We ran r2SCAN+U on Ni₂Ge₃O₈ (space group C2/m) (at 600 K) and found that its frequency below which phonons contribute 50% of κ_L is 75 cm⁻¹ and its frequency below which phonons contribute 90% of κ_L is 208 cm⁻¹.